- MnNiRuSi (F-43m): DFT (r2SCAN) (remark: metallic, and in good metals electrons carry most of the heat) Pugh's ratio B/G 2.41, longitudinal speed of sound 6.45 km/s, transverse sound velocity 3.33 km/s, average speed of sound 3.73 km/s, Debye temperature TD 481 K, minimum phonon thermal conductivity 1.4 W/(m·K)
- iron titanium sulfide FeTi3S6 (P-31c, No. 163): DFT (r2SCAN) Pugh's ratio B/G 1.67, longitudinal speed of sound 5.99 km/s, transverse sound velocity 3.46 km/s, average speed of sound 3.84 km/s, Debye temperature TD 436 K, minimum phonon thermal conductivity 1.0 W/(m·K)
- VCrCo2 (P4/mmm): DFT (r2SCAN) (remark: metallic, and in good metals electrons carry most of the heat) Pugh's ratio B/G 1.89, longitudinal speed of sound 6.64 km/s, transverse sound velocity 3.70 km/s, average speed of sound 4.12 km/s, Debye temperature TD 538 K, minimum phonon thermal conductivity 1.5 W/(m·K)
- Sr3Ag2Zn2P4 (P-3m1): DFT (r2SCAN) Pugh's ratio B/G 1.59, longitudinal speed of sound 4.89 km/s, transverse sound velocity 2.86 km/s, average speed of sound 3.17 km/s, Debye temperature TD 335 K, minimum phonon thermal conductivity 0.75 W/(m·K)
- ordered Sc2Sn0.5Ge0.5N (P-6m2, No. 187): DFT (r2SCAN) (remark: metallic, and in good metals electrons carry most of the heat) Pugh's ratio B/G 1.47, longitudinal speed of sound 6.78 km/s, transverse sound velocity 4.05 km/s, average speed of sound 4.48 km/s, Debye temperature TD 528 K, minimum phonon thermal conductivity 1.3 W/(m·K)
- Y2SeS (R3m): DFT (r2SCAN) (remark: metallic, and in good metals electrons carry most of the heat) Pugh's ratio B/G 1.64, longitudinal speed of sound 5.52 km/s, transverse sound velocity 3.20 km/s, average speed of sound 3.55 km/s, Debye temperature TD 373 K, minimum phonon thermal conductivity 0.83 W/(m·K)
- strontium magnesium zinc oxide SrMgZn2O4 (I-42m, No. 121): DFT (r2SCAN) Pugh's ratio B/G 2.65, longitudinal speed of sound 5.57 km/s, transverse sound velocity 2.79 km/s, average speed of sound 3.13 km/s, Debye temperature TD 400 K, minimum phonon thermal conductivity 1.1 W/(m·K)
- C6H10EuN3O11P2 (C2/c, No. 15): r2SCAN+rVV10 Pugh's ratio B/G 2.17, longitudinal speed of sound 4.54 km/s, transverse sound velocity 2.43 km/s, average speed of sound 2.71 km/s, Debye temperature TD 369 K, minimum phonon thermal conductivity 1.1 W/(m·K)
- Ti4ZnSiN2 (P-6m2): DFT (r2SCAN) (remark: metallic, and in good metals electrons carry most of the heat) Pugh's ratio B/G 1.60, longitudinal speed of sound 7.77 km/s, transverse sound velocity 4.54 km/s, average speed of sound 5.03 km/s, Debye temperature TD 643 K, minimum phonon thermal conductivity 1.7 W/(m·K)
- La-Sc-Al compound LaSc5Al4 (P4/mmm, No. 123): DFT (r2SCAN) (remark: metallic, and in good metals electrons carry most of the heat) Pugh's ratio B/G 1.52, longitudinal speed of sound 5.69 km/s, transverse sound velocity 3.37 km/s, average speed of sound 3.73 km/s, Debye temperature TD 399 K, minimum phonon thermal conductivity 0.89 W/(m·K)
- Hf3N2O3 (Cm, No. 8): DFT (r2SCAN) Pugh's ratio B/G 2.38, longitudinal speed of sound 5.83 km/s, transverse sound velocity 3.03 km/s, average speed of sound 3.39 km/s, Debye temperature TD 419 K, minimum phonon thermal conductivity 1.1 W/(m·K)
- Cu6Zn3Sn3Se4S8 (Cm): DFT (r2SCAN) Pugh's ratio B/G 2.42, longitudinal speed of sound 4.75 km/s, transverse sound velocity 2.45 km/s, average speed of sound 2.74 km/s, Debye temperature TD 296 K, minimum phonon thermal conductivity 0.71 W/(m·K)
- lanthanum yttrium indium nitride LaY2InN (P4/mmm, No. 123): DFT (r2SCAN) (remark: metallic, and in good metals electrons carry most of the heat) Pugh's ratio B/G 1.45, longitudinal speed of sound 5.08 km/s, transverse sound velocity 3.05 km/s, average speed of sound 3.37 km/s, Debye temperature TD 348 K, minimum phonon thermal conductivity 0.75 W/(m·K)
- cesium rubidium rhodium oxide Cs2Rb2RhO4 (C2/m, No. 12): DFT (r2SCAN) Pugh's ratio B/G 2.50, longitudinal speed of sound 3.14 km/s, transverse sound velocity 1.61 km/s, average speed of sound 1.80 km/s, Debye temperature TD 188 K, minimum phonon thermal conductivity 0.44 W/(m·K)
- Fe-Ir compound Fe2Ir (C2/m, No. 12): DFT (r2SCAN) (remark: metallic, and in good metals electrons carry most of the heat) Pugh's ratio B/G 2.62, longitudinal speed of sound 4.94 km/s, transverse sound velocity 2.48 km/s, average speed of sound 2.79 km/s, Debye temperature TD 354 K, minimum phonon thermal conductivity 1.0 W/(m·K)
- magnesium indium sulfide Mg2In2S5 (P-3m1, No. 164): r2SCAN+rVV10 Pugh's ratio B/G 2.16, longitudinal speed of sound 4.38 km/s, transverse sound velocity 2.35 km/s, average speed of sound 2.62 km/s, Debye temperature TD 277 K, minimum phonon thermal conductivity 0.64 W/(m·K)
- As2Ba2NNi2 (C2/m, No. 12): DFT (r2SCAN) (remark: metallic, and in good metals electrons carry most of the heat) Pugh's ratio B/G 1.97, longitudinal speed of sound 4.06 km/s, transverse sound velocity 2.24 km/s, average speed of sound 2.49 km/s, Debye temperature TD 269 K, minimum phonon thermal conductivity 0.62 W/(m·K)
- iron cobalt phosphide FeCoP2 (Pmc21, No. 26): DFT (r2SCAN) (remark: metallic, and in good metals electrons carry most of the heat) Pugh's ratio B/G 1.45, longitudinal speed of sound 7.78 km/s, transverse sound velocity 4.66 km/s, average speed of sound 5.15 km/s, Debye temperature TD 685 K, minimum phonon thermal conductivity 1.9 W/(m·K)
- CH4O7P2Pu (P-1, No. 2): r2SCAN+rVV10 Pugh's ratio B/G 1.84, longitudinal speed of sound 4.77 km/s, transverse sound velocity 2.68 km/s, average speed of sound 2.98 km/s, Debye temperature TD 403 K, minimum phonon thermal conductivity 1.2 W/(m·K)
- SrPtAs2 (Cmcm): DFT (r2SCAN) (remark: metallic, and in good metals electrons carry most of the heat) Pugh's ratio B/G 2.57, longitudinal speed of sound 3.98 km/s, transverse sound velocity 2.02 km/s, average speed of sound 2.26 km/s, Debye temperature TD 240 K, minimum phonon thermal conductivity 0.57 W/(m·K)
- La-Ag-Zn-Al compound La4AgZn2Al (R-3m, No. 166): DFT (r2SCAN) (remark: metallic, and in good metals electrons carry most of the heat) Pugh's ratio B/G 2.07, longitudinal speed of sound 3.63 km/s, transverse sound velocity 1.97 km/s, average speed of sound 2.20 km/s, Debye temperature TD 218 K, minimum phonon thermal conductivity 0.47 W/(m·K)
- KHC4O4Cl2 (P1): DFT (r2SCAN) Pugh's ratio B/G 2.50, longitudinal speed of sound 3.85 km/s, transverse sound velocity 1.97 km/s, average speed of sound 2.20 km/s, Debye temperature TD 268 K, minimum phonon thermal conductivity 0.72 W/(m·K)
- Y-Cu-Au-Zn compound Y4Cu2AuZn (R-3m, No. 166): DFT (r2SCAN) (remark: metallic, and in good metals electrons carry most of the heat) Pugh's ratio B/G 2.15, longitudinal speed of sound 4.19 km/s, transverse sound velocity 2.25 km/s, average speed of sound 2.51 km/s, Debye temperature TD 267 K, minimum phonon thermal conductivity 0.62 W/(m·K)
- cobalt palladium antimonide Co3PdSb12 (R-3, No. 148): DFT (r2SCAN) (remark: metallic, and in good metals electrons carry most of the heat) Pugh's ratio B/G 1.62, longitudinal speed of sound 4.59 km/s, transverse sound velocity 2.67 km/s, average speed of sound 2.96 km/s, Debye temperature TD 306 K, minimum phonon thermal conductivity 0.66 W/(m·K)